First-principles data

Calculations on SrPbCl4 (space group Pmn21) with r2SCAN+rVV10 yield a volume of 26 Å³ per atom.
Calculations on CaNaAs (space group No. 216) with r²SCAN yield a net moment of 0.0 μB per atom.
With r2SCAN+rVV10, we obtain for HfRbSe2 (space group No. 166) a least plasma energy over polarisations of 1.16 eV, a share of sunlight that a flat surface absorbs of 63 %, a plasmonic quality −ε1/ε2 at 633 nm of 0.00, a reflectance at 633 nm of 15 % and a share of daylight that a film 10 nm thick passes of 66 %.
With r2SCAN+rVV10, from the Fermi surface, we obtain for Mo3Cs2S3 (space group No. 187) a mean plasma frequency of 2.25 eV.